Task: estimate the HISS result for a Ga dangling bond with three N back-bonds where Ge replaces the Ga, near the SiO₂/Al₀.₂₅Ga₀.₇₅N interface on the polar faces (0.6 Å into the Al0.25Ga0.75N from interface 1, the metal face, (0001), of Al0.25Ga0.75N against SiO2) (remark: one site in one model; includes a wider rearrangement of the stack; the same calculation in HSE06 missed its lab check).
Answer: transition level above valence band of Al0.25Ga0.75N (+2/+1) 1.56 eV and transition level above valence band of Al0.25Ga0.75N (+1/0) 2.28 eV